Calculated properties

## RbVBr3 in P63/mmc
DFT (PBE) results
net magnetic moment μ: 0.00 μB/atom

## Ba2Cu3O4Cl2 in I4/mmm
HSE06 hybrid DFT results
net magnetic moment μ: 0.09 μB/atom